Cs2AsNO6 in Pmm2 by PBEsol (remark: doubtful: the cell and its end members may not have kept one structure) -> mixing enthalpy with respect to Pmmn CsNO3 and Pmmn CsAsO3 22.67 meV/atom